DFT results

We ran r2SCAN+rVV10 on Ca2LaBiO6 [R-3] and found that its theoretical minimum direct band gap is 3.208 eV.